First-principles data

* K4BeBi2 [R-3m]: DFT (r2SCAN) electronic contribution to the dielectric constant from r2SCAN 4.93